crystal & space group & method & formation energy per atom [eV atom⁻¹] \\
\hline
HfTi$_3$Ga$_4$Sb$_4$ & I4mm, No. 107 & DFT-PBEsol & -0.4 \\